Calculated properties

## AgSbO3 (#227), hole-type charge carriers
HSE06 + spin-orbit coupling results
remark: The holes are so heavy that they may hop rather than move in bands, which the calculation assumes
Seebeck coefficient at 900 K (doping 1e+18 per cm³): 915 μV/K
Seebeck coefficient at 900 K (doping 1e+19 per cm³): 717 μV/K
Seebeck coefficient at 900 K (doping 1e+20 per cm³): 518 μV/K
Seebeck coefficient at 900 K (doping 1e+21 per cm³): 321 μV/K

## CaNi(CO3)2 (R-3)
r2SCAN+U results
rms displacement at 298 K (Ca, c): 0.084 Å
rms displacement at 298 K (Ca, perpendicular to c): 0.089 Å
rms displacement at 298 K (Ni, c): 0.083 Å
rms displacement at 298 K (Ni, perpendicular to c): 0.072 Å
rms displacement at 298 K (C, c): 0.085 Å
rms displacement at 298 K (C, perpendicular to c): 0.076 Å

## ZnIn2TeS3 (P1)
r2SCAN results
refractive indices for light polarised (at θ = 69° from z and φ = 139° from x): 2.511
refractive indices for light polarised (at θ = 51° from z and φ = 31° from x): 2.533
refractive indices for light polarised (at θ = 47° from z and φ = −109° from x): 2.555

## LuTe3 (#63)
r2SCAN + spin-orbit coupling results
remark: The undoped crystal's own electrons and holes change the coefficient by 10 μV/K or more up to 10²⁰ per cm³ at 300 K, up to 10²¹ at 600 K and up to 10²¹ at 900 K, and the second set's often at heavier doping and lower temperature too. Those values, of which some even have their sign reversed, hang on the overlap, and on giving electrons and holes the same relaxation time. r2SCAN can close a real gap
undoped conductivity over relaxation time (c, 300 K): 1100 ×10¹⁸ per Ω m s
undoped conductivity over relaxation time (c, 600 K): 1100 ×10¹⁸ per Ω m s
undoped conductivity over relaxation time (c, 900 K): 1100 ×10¹⁸ per Ω m s